{"compound": "LaY2In3Te6", "space_group": "C2/m, no. 12", "method": "HSE06 with spin–orbit coupling", "undoped Seebeck coefficient (third, 900 K) [μV/K]": 199}
{"compound": "BaMg5Sb4", "space_group": "P-3m1, no. 164", "method": "HSE06 with spin–orbit coupling", "undoped Seebeck coefficient (a, 300 K) [μV/K]": -676, "undoped Seebeck coefficient (c, 300 K) [μV/K]": 733}
{"compound": "Zn4InAs3", "space_group": "R-3m, no. 166", "method": "HSE06 with spin–orbit coupling", "undoped Seebeck coefficient (a, 300 K) [μV/K]": -8}
{"compound": "Zn2Sn2Sb3P", "space_group": "C2, no. 5", "method": "r2SCAN with spin–orbit coupling", "remark": "The undoped crystal's own electrons and holes change the coefficient by 10 μV/K or more up to 10¹⁹ per cm³ at 600 K and up to 10¹⁹ at 900 K, and the second set's often at heavier doping and lower temperature too. Those values, of which some even have their sign reversed, hang on the gap, and on giving electrons and holes the same relaxation time. r2SCAN usually makes a gap too narrow. HSE06 gives these bands a gap of 0.55 eV", "undoped Seebeck coefficient (best conducting, 300 K) [μV/K]": 9}
{"compound": "P2S7", "space_group": "P-1, no. 2", "method": "r2SCAN with spin–orbit coupling", "undoped Seebeck coefficient (best conducting, 900 K) [μV/K]": 324, "undoped Seebeck coefficient (second, 900 K) [μV/K]": -1093, "undoped Seebeck coefficient (third, 900 K) [μV/K]": 852}
{"compound": "AgCuAl2O4", "space_group": "P-6m2, no. 187", "method": "r2SCAN with spin–orbit coupling", "remark": "The undoped crystal's own electrons and holes change the coefficient by 10 μV/K or more up to 10¹⁸ per cm³ at 900 K, and the second set's often at heavier doping and lower temperature too. Those values hang on the gap, and on giving electrons and holes the same relaxation time. r2SCAN usually makes a gap too narrow. HSE06 gives these bands a gap of 2.34 eV", "undoped Seebeck coefficient (600 K) [μV/K]": -487}
{"compound": "Ba8In8O19", "space_group": "Cm", "method": "r2SCAN with spin–orbit coupling", "remark": "The holes are so heavy that they may hop rather than move in bands, which the calculation assumes", "undoped Seebeck coefficient (best conducting, 900 K) [μV/K]": -1045, "undoped Seebeck coefficient (second, 900 K) [μV/K]": -905, "undoped Seebeck coefficient (third, 900 K) [μV/K]": -941}
{"compound": "K2Mg5Sn3", "space_group": "I4/mmm, no. 139", "method": "r2SCAN with spin–orbit coupling", "remark": "The undoped crystal's own electrons and holes change the coefficient by 10 μV/K or more up to 10²¹ per cm³ at 300 K, up to 10²¹ at 600 K and up to 10²¹ at 900 K, and the second set's often at heavier doping and lower temperature too. Those values, of which some even have their sign reversed, hang on the overlap, and on giving electrons and holes the same relaxation time. r2SCAN can close a real gap. HSE06 gives these bands no gap", "undoped Seebeck coefficient (300 K) [μV/K]": 0}
{"compound": "Ag2InAlO4", "space_group": "P-3m1, no. 164", "method": "r2SCAN with spin–orbit coupling", "remark": "The undoped crystal's own electrons and holes change the coefficient by 10 μV/K or more up to 10¹⁸ per cm³ at 900 K, and the second set's often at heavier doping and lower temperature too. Those values hang on the gap, and on giving electrons and holes the same relaxation time. r2SCAN usually makes a gap too narrow. HSE06 gives these bands a gap of 2.03 eV", "undoped Seebeck coefficient (600 K) [μV/K]": -563}
{"compound": "Bi3InO7", "space_group": "C2221, no. 20", "method": "r2SCAN with spin–orbit coupling", "remark": "The undoped crystal's own electrons and holes change the coefficient by 10 μV/K or more up to 10¹⁹ per cm³ at 300 K, up to 10²⁰ at 600 K and up to 10²¹ at 900 K, and the second set's often at heavier doping and lower temperature too. Those values hang on the gap, and on giving electrons and holes the same relaxation time. r2SCAN usually makes a gap too narrow. HSE06 gives these bands a gap of 0.39 eV", "undoped Seebeck coefficient (300 K) [μV/K]": -162}
{"compound": "BaSr4Te5", "space_group": "I4/mmm, no. 139", "method": "HSE06 with spin–orbit coupling", "undoped Seebeck coefficient (900 K) [μV/K]": -293}
{"compound": "K4ZnP2", "space_group": "R-3m", "method": "HSE06 with spin–orbit coupling", "undoped Seebeck coefficient (a, 900 K) [μV/K]": -792, "undoped Seebeck coefficient (c, 900 K) [μV/K]": -920}
{"compound": "BaSrOTe", "space_group": "P4/nmm, no. 129", "method": "r2SCAN with spin–orbit coupling", "undoped Seebeck coefficient (a, 900 K) [μV/K]": -735, "undoped Seebeck coefficient (c, 900 K) [μV/K]": 738}
{"compound": "Zr2N2Se", "space_group": "P63/mmc, no. 194", "method": "r2SCAN with spin–orbit coupling", "remark": "The undoped crystal's own electrons and holes change the coefficient by 10 μV/K or more up to 10¹⁸ per cm³ at 600 K and up to 10¹⁹ at 900 K, and the second set's often at heavier doping and lower temperature too. Those values hang on the gap, and on giving electrons and holes the same relaxation time. r2SCAN usually makes a gap too narrow. HSE06 gives these bands a gap of 1.13 eV", "undoped Seebeck coefficient (c, 600 K) [μV/K]": 148, "undoped Seebeck coefficient (c, 900 K) [μV/K]": 35}
{"compound": "AgRhS2", "space_group": "P21/m, no. 11", "method": "HSE06 with spin–orbit coupling", "undoped Seebeck coefficient (best conducting, 900 K) [μV/K]": -660, "undoped Seebeck coefficient (second, 900 K) [μV/K]": -701, "undoped Seebeck coefficient (third, 900 K) [μV/K]": -692}
{"compound": "Nb3TeCl7", "space_group": "P-3m1, no. 164", "method": "r2SCAN with spin–orbit coupling", "remark": "The undoped crystal's own electrons and holes change the coefficient by 10 μV/K or more up to 10¹⁸ per cm³ at 600 K and up to 10²⁰ at 900 K, and the second set's often at heavier doping and lower temperature too. Those values, of which some even have their sign reversed, hang on the gap, and on giving electrons and holes the same relaxation time. r2SCAN usually makes a gap too narrow. HSE06 gives these bands a gap of 1.57 eV; The holes are so heavy that they may hop rather than move in bands, which the calculation assumes", "undoped Seebeck coefficient (600 K) [μV/K]": -140}
{"compound": "Au2HfTe3", "space_group": "C2/m, no. 12", "method": "r2SCAN with spin–orbit coupling", "remark": "The undoped crystal's own electrons and holes change the coefficient by 10 μV/K or more up to 10¹⁹ per cm³ at 600 K and up to 10²⁰ at 900 K, and the second set's often at heavier doping and lower temperature too. Those values, of which some even have their sign reversed, hang on the gap, and on giving electrons and holes the same relaxation time. r2SCAN usually makes a gap too narrow. HSE06 gives these bands a gap of 0.71 eV", "undoped Seebeck coefficient (best conducting, 600 K) [μV/K]": -13, "undoped Seebeck coefficient (best conducting, 900 K) [μV/K]": -13}
{"compound": "Bi2GeS4", "space_group": "R-3m", "method": "r2SCAN with spin–orbit coupling", "remark": "The undoped crystal's own electrons and holes change the coefficient by 10 μV/K or more up to 10¹⁸ per cm³ at 600 K and up to 10¹⁹ at 900 K, and the second set's often at heavier doping and lower temperature too. Those values hang on the gap, and on giving electrons and holes the same relaxation time. r2SCAN usually makes a gap too narrow. HSE06 gives these bands a gap of 0.73 eV", "undoped Seebeck coefficient (600 K) [μV/K]": -9, "undoped Seebeck coefficient (900 K) [μV/K]": 11}
{"compound": "MgTiN2", "space_group": "R-3m, no. 166", "method": "r2SCAN with spin–orbit coupling", "remark": "The undoped crystal's own electrons and holes change the coefficient by 10 μV/K or more up to 10¹⁸ per cm³ at 600 K and up to 10¹⁹ at 900 K, and the second set's often at heavier doping and lower temperature too. Those values hang on the gap, and on giving electrons and holes the same relaxation time. r2SCAN usually makes a gap too narrow. HSE06 gives these bands a gap of 1.27 eV", "undoped Seebeck coefficient (300 K) [μV/K]": -48}
{"compound": "Bi2Ge3Te6", "space_group": "R3m, no. 160", "method": "HSE06 with spin–orbit coupling", "undoped Seebeck coefficient (a, 600 K) [μV/K]": -13, "undoped Seebeck coefficient (a, 900 K) [μV/K]": -16, "undoped Seebeck coefficient (c, 300 K) [μV/K]": -77, "undoped Seebeck coefficient (c, 600 K) [μV/K]": -64, "undoped Seebeck coefficient (c, 900 K) [μV/K]": -54}
{"compound": "Sr3In4Pb", "space_group": "Cmcm, no. 63", "method": "r2SCAN with spin–orbit coupling", "remark": "The undoped crystal's own electrons and holes change the coefficient by 10 μV/K or more up to 10²⁰ per cm³ at 300 K, up to 10²¹ at 600 K and up to 10²¹ at 900 K, and the second set's often at heavier doping and lower temperature too. Those values hang on the overlap, and on giving electrons and holes the same relaxation time. r2SCAN can close a real gap. HSE06 gives these bands no gap", "undoped Seebeck coefficient (300 K) [μV/K]": 1, "undoped Seebeck coefficient (600 K) [μV/K]": 2, "undoped Seebeck coefficient (900 K) [μV/K]": 3}
{"compound": "Ca4Bi2O", "space_group": "I4/mmm", "method": "r2SCAN with spin–orbit coupling", "remark": "The undoped crystal's own electrons and holes change the coefficient by 10 μV/K or more up to 10¹⁸ per cm³ at 900 K, and the second set's often at heavier doping and lower temperature too. Those values hang on the gap, and on giving electrons and holes the same relaxation time. r2SCAN usually makes a gap too narrow. HSE06 gives these bands a gap of 0.87 eV", "undoped Seebeck coefficient (600 K) [μV/K]": -1, "undoped Seebeck coefficient (900 K) [μV/K]": 10}
{"compound": "Zr3N4", "space_group": "Pnma", "method": "HSE06 with spin–orbit coupling", "undoped Seebeck coefficient (900 K) [μV/K]": 180}
{"compound": "SnSb2Te4", "space_group": "R-3m, no. 166", "method": "r2SCAN with spin–orbit coupling", "remark": "The undoped crystal's own electrons and holes change the coefficient by 10 μV/K or more up to 10¹⁸ per cm³ at 300 K, up to 10¹⁹ at 600 K and up to 10²⁰ at 900 K, and the second set's often at heavier doping and lower temperature too. Those values hang on the gap, and on giving electrons and holes the same relaxation time. r2SCAN usually makes a gap too narrow. HSE06 gives these bands a gap of 0.12 eV", "undoped Seebeck coefficient (a, 300 K) [μV/K]": 9, "undoped Seebeck coefficient (a, 600 K) [μV/K]": 62, "undoped Seebeck coefficient (a, 900 K) [μV/K]": 49, "undoped Seebeck coefficient (c, 600 K) [μV/K]": 320, "undoped Seebeck coefficient (c, 900 K) [μV/K]": 220}